According to DFT-PBEsol, the cesium rubidium zirconium fluoride CsRbZrF6 (P-3m1, trigonal) (P-3m1 ordered phase, 100% dissimilar pairs) has a V/N of 18.3 Å³/atom.

According to DFT-r2SCAN, a 2D slab of GeS (germanium monosulfide) has an EA of 3.17 eV.

According to PBE+U, the sodium lithium manganese oxide NaLi3Mn4O8 (C2/m, monoclinic) has a length of lattice vector a of 10.15 Å, a b-axis lattice constant of 6.224 Å, a lattice parameter c of 6.199 Å and a lattice parameter β (conventional cell) of 126.2 degrees.

According to PBE+rVV10L, the tantalum niobium carbide Ta2NbC3 (P-3m1, trigonal) (remark: doubtful) has a N(EF) of 0.298 states/eV per atom.